Sr6YSc(BO3)6 (R-3); r2SCAN; density: 4.19 g/cm³; energy above competing phases: -9 meV/atom; cohesive energy: 6.54 eV/atom
AgCuZnCl4 (Cmcm); r2SCAN; density: 3.98 g/cm³; energy above competing phases: 26 meV/atom; cohesive energy: 2.82 eV/atom